{"formula": "thermal ALD of Rh on Rh(111) using Rh(hfac)(CO)2 followed by O3", "case": "doses: 10 Pa for 2 s then 100 Pa for 10 s, with 5 s purges, hfac: hexafluoroacetylacetonate", "xc": "a mean-field microkinetic model on optB88-vdW//rev-vdW-DF2 (worse than guessing on published processes)", "remark": "this model missed its lab check; the model has no sink for the precursor's carbon, so any that stays limits growth; no sign that the precursor is stable", "maximum ALD window temperature in a 50–400 °C scan [°C]": 400}
{"formula": "aqueous conversion of [CoCl3(OH)(H2O)2]⁻ (octahedral, singlet) to [CoCl3(OH)]⁻ (tetrahedral, quintet)", "case": "balancing H2O in the liquid state", "xc": "ωB97M-V/SMD//B3LYP-D4 with 12 explicit outer waters and a learned potential's vibrations", "remark": "not checked against measurements; unsure by about 10 kJ/mol", "standard Gibbs energy change at 25 °C [kJ/mol]": 13.0}
{"formula": "SiH3CH3* dissociation to CH3* + SiH3* on Si-terminated MoSi2(112) (tetragonal phase)", "xc": "harmonic transition-state theory on optB88-vdW//rev-vdW-DF2", "remark": "the same calculation in rev-vdW-DF2 missed its lab check on barriers; the surface itself rearranges", "200 °C forward rate constant, log10(k/s⁻¹)": -2.9, "300 °C forward rate constant, log10(k/s⁻¹)": -0.5, "400 °C forward rate constant, log10(k/s⁻¹)": 1.2, "log₁₀(k_−1/s⁻¹), reverse step, per site with θ = 1 for each reacting adsorbate, T = 300 °C": -9.3, "log10 of the reactive sticking probability at 300 °C": -12.1}
{"formula": "aluminum-doped R3m InGaZnO4 with a dopant concentration of 1.4×10²¹ cm⁻³ (11.1% of the gallium sites)", "case": "Ga/Zn layer-ordered crystal, periodic neutral dopants, pristine r2SCAN cell, no SOC", "xc": "DFT (r2SCAN)", "remark": "the same calculation in HSE06 missed its lab check", "calculated ΔE_g on doping (host-like band edges) [eV]": 0.053}
{"formula": "(111)-oriented TiN with O on every N site of the next growth layer and H attached to one of every three such O atoms", "case": "C atom (in C5H9N2, which has no bond to the surface; bonded to 3 H and N; one of 2 alike) of reacted 1,3-dimethylimidazol-2-ylidene (turned into C5H9N2 (with H from the slab, with no bond to the surface)), θ = 1.08 nm⁻²", "xc": "r²SCAN ΔSCF on r²SCAN+rVV10 geometries", "remark": "not checked against measurements; an idealized termination; other products may be lower", "initial-state part of the C 1s shift (relative to C bonded to 3 H and N in gaseous IMe, after adding the adsorbate-free surface's work function) [eV]": 1.61}
{"formula": "the Σ13 (001) twist grain boundary in fcc Cu", "xc": "RPBE", "remark": "not checked against measurements", "separation work [J/m²]": 1.92}
{"formula": "amorphous In-Ga-Zn-O (In:Ga:Zn = 1:2:1)", "case": "O atom (bonded to 3 Ga; to 3 Ga and 1 Zn without the defect; 3.93 Å from the defect) at an O vacancy holding one H (charge -1; as H on metal; the missing O was bonded to 3 Ga; nearest metals Ga at 1.4 Å, Zn at 2.0 Å, Ga at 2.3 Å, Zn at 3.0 Å and Ga at 3.2 Å)", "xc": "DFT (r2SCAN)", "remark": "such values missed their lab check; a learned potential made the glass; metals trap two of the electrons, and in HSE06 such forms are almost never as stable as charge +1", "oxygen-17 quadrupolar coupling C_Q [MHz]": 3.95, "electric-field-gradient (EFG) asymmetry η": 0.83}
{"formula": "elementary step SiHF* + * → SiF* + H* on C54-TiSi2(111) with Si termination", "xc": "harmonic transition-state theory on rev-vdW-DF2", "remark": "this method missed its lab check on barriers; the surface itself rearranges", "200 °C forward rate constant, log10(k/s⁻¹)": 6.7, "300 °C forward rate constant, log10(k/s⁻¹)": 7.7, "400 °C forward rate constant, log10(k/s⁻¹)": 8.4, "log₁₀(k_−1/s⁻¹), reverse step, per site with θ = 1 for each reacting adsorbate, T = 300 °C": 9.1}
{"formula": "bare tetragonal SrTiO3(001), SrO-ended", "case": "etch step *Sr + *OH + HCl(g) → *Sr-Cl + H2O(g) (HCl turning OH into H2O, with its Cl going to Sr; once the site has reacted with 1 HCl), 1.21 nm² cell", "xc": "HSE06-D3(BJ)//r²SCAN+rVV10", "remark": "not checked against measurements", "ΔE_ads before reaction (negative if bound) [eV]": -0.72, "ΔE_r from isolated reactants to desorbed products [eV]": -1.04, "energy of the adsorbed product state with respect to the separated reactants [eV]": -2.08, "desorption energy (E_des) of the gas-phase product [eV]": 1.04}
{"formula": "magnesium- and silicon-codoped wurtzite AlN, with 16.7% and 16.7% of cation sites occupied, respectively", "case": "(0001) film, equibiaxial strain -3%, one SQS realization (Al32Mg8Si8N48), single polarization domain", "xc": "DFT (r2SCAN)", "remark": "not checked against measurements", "piezoelectric stress constant e33 [C m⁻²]": 0.88, "piezoelectric stress constant e31 [C m⁻²]": -0.74, "piezoelectric stress constant e15 [C m⁻²]": -0.52, "effective thin-film piezoelectric coefficient e31,f [C m⁻²]": -0.97}
{"formula": "a free-standing (112) film of 12 cation layers cut from tetragonal (P42/nmc) Hf0.5Zr0.5O2", "case": "indexed on a 3.6 × 3.6 × 5.2 Å cell, Hf and Zr in alternate planes, bare", "xc": "r²SCAN+rVV10", "remark": "not checked against measurements", "E(parent bulk) − E(monoclinic P21/c bulk) [meV per cation]": 94.9}
{"formula": "a-InGaZnO4 model prepared by cooling at 270 K/ps", "case": "Ga atom (bonded to 5 O; to 4 O without the defect; 3.52 Å from the defect) at an O vacancy holding two H (charge 0; as two H on metals; the missing O was bonded to 2 In and 2 Zn; nearest metals Zn at 1.8 Å, Zn at 2.0 Å, In at 2.2 Å, Ga at 3.4 Å and Ga at 3.5 Å)", "xc": "LAK on r²SCAN geometries", "remark": "such values missed their lab check; a learned potential made the glass; includes a lasting rearrangement of the glass; the sign means little, as η is near 1", "⁷¹Ga quadrupolar coupling constant C_Q [MHz]": -14.1}
{"formula": "the gas-phase dissociative ionization e⁻ + HfCl3(OMe) → HfCl2(OMe)⁺ + Cl + 2 e⁻", "xc": "B2GP-PLYP-D3(BJ)//ωB97X-D3(BJ)", "remark": "not checked against measurements", "minimum energy thermochemically required for the reaction at 0 K [eV]": 12.41}
{"formula": "TaN", "sg": "P-6m2", "case": "C_{i} diffusion, kick-out configuration with C in place of N at the energy minimum, transport in the fastest direction, lying within the (001) plane", "xc": "r²SCAN + harmonic transition-state theory", "remark": "not checked against measurements; a lower path may have been missed; most of the impurity would be trapped at vacancies, so a measured diffusivity would be lower", "log10 diffusivity (m²/s, T = 100 °C)": -43.1, "log10 diffusivity (m²/s, T = 400 °C)": -26.9, "log10 diffusivity (m²/s, T = 800 °C)": -19.3, "diffusion activation energy Q (from the slope of the Arrhenius plot at 400 °C) [eV]": 2.70, "log₁₀ of the diffusivity prefactor in m²/s at 400 °C": -6.7}
{"formula": "zinc blende ZnO doped with 50% Mg on the cation sites", "case": "zero pressure, one Zn24Mg24O48 SQS", "xc": "DFT (LDA)", "remark": "not checked against measurements", "energy difference from the wurtzite phase, E − E_wurtzite [meV per formula unit]": 23.2}
{"formula": "zinc blende SiGe", "case": "germanium vacancy defect (VGe), an ordered alloy, charge -1, spin 1/2, about Cs symmetry, nucleus: Ge with 4 Si at 2.40 to 2.46 Å, 2.46 Å from the atom with the most spin", "xc": "DD-PBE0 on HSE06 geometries", "remark": "a lower, rearranged state exists; the state is in doubt; the ground state is unsure", "Voronoi spin population of the atom [electrons]": 0.051}